ZnSbP (P3m1), on the lattice of HgSbP
functional: r2SCAN+rVV10
DOS within ~0.2 eV of E_F: 0.304 states/eV per atom
mean Fermi speed: 5.633 10⁵ m/s

CuTi3 (Pm-3n), cell parameters taken from Ti3Pd
functional: HSE06
remark: doubtful: the average over energy may be far from the value at the Fermi level itself, and can even change the other way
DOS within ~0.2 eV of E_F: 0.732 states/eV per atom